Calculated properties

At the r2SCAN+rVV10 shifted to the HSE06 gap level, Sr2ZnAsP in #36 shows a calculated onset above band gap of 0.32 eV, an onset of direct absorption at 10 per μm of 2.40 eV, a direct absorption at 589 nm of 5.4 per μm and an efficiency of an ideal solar cell 0.5 μm thick by direct absorption of 24.6 %. At the r2SCAN+U shifted to the HSE06 gap level, Mg2MnTaO6 in P1 shows a calculated onset above band gap of 0.34 eV, an onset of direct absorption at 10 per μm of 3.22 eV, a direct absorption at 589 nm of 0.00 per μm and an efficiency of an ideal solar cell 0.5 μm thick by direct absorption of 5.0 %. At the r2SCAN+rVV10 shifted to the HSE06 gap level, Ag3PdBr7 in Cm shows a calculated onset above band gap of 0.31 eV, an onset of direct absorption at 10 per μm of 1.36 eV, a direct absorption at 589 nm of 29 per μm and an efficiency of an ideal solar cell 0.5 μm thick by direct absorption of 20.9 %. At the r2SCAN shifted to the HSE06 gap level, Ba5Ti2N6 in #2 shows a calculated onset above band gap of 0.19 eV, an onset of direct absorption at 10 per μm of 3.11 eV, a direct absorption at 589 nm of 0.00 per μm and an efficiency of an ideal solar cell 0.5 μm thick by direct absorption of 9.6 %.